W2O3Cl4 (Pnnm) by r²SCAN+rVV10 → volume per atom 20.0 Å³ per atom
Eu2CoRhN2 (Pmmm) by r2SCAN → total magnetic moment per atom 1.92 Bohr magnetons per atom
O3 Sc2 (R-3c) by r²SCAN+U → mass per unit volume 3.92 g/cm^3 [experiment: O3 Sc2 (body-centred cubic, Ia-3): density 3.864 g/cm³]
ScPtAl (Pnma) by PBE → total magnetic moment per atom 0.00 Bohr magnetons per atom
Mg2Mn2Fe6As5 (P4) by r2SCAN → volume per atom 15.2 Å³ per atom
Cs2 H6 Lu1 Na1 (Fm-3m) by PBE → formation enthalpy -0.28 eV atom⁻¹
Cu1 I3 Mg1 (P-3m1) by HSE06 → calculated min. direct gap 3.31 eV
NiRuF7 (Imma) by r²SCAN+U → total magnetic moment per atom 0.11 Bohr magnetons per atom
Np2In5Sn (Pbam) by r2SCAN → mass per unit volume 9.57 g/cm^3, E_compound − E_competing phases -31 meV/atom, cohesive energy 3.42 eV atom⁻¹, density of states at the Fermi level 0.46 per eV per atom
Cs2AlH3 (Cmcm) by HSEsol → total magnetic moment per atom 0.00 Bohr magnetons per atom
Ge1 Ni1 Se1 (Pca21) by PBE → formation enthalpy -0.30 eV atom⁻¹
Ca6 Pd2 Zn1 (P-62m) by PBEsol → mass per unit volume 3.53 g/cm^3, density of states at the Fermi level 0.71 per eV per atom